1. Al1 Ni1 Sc1 [Pnma, No. 62]: r2SCAN nearest neighbours (Ni–Al) 2.43 Å, nearest neighbours (Sc–Ni) 2.62 Å
2. Ga1 Os1 Sc2 [P4/mmm, No. 123]: r2SCAN nearest neighbours (Sc–Os) 2.78 Å, nearest neighbours (Sc–Ga) 2.90 Å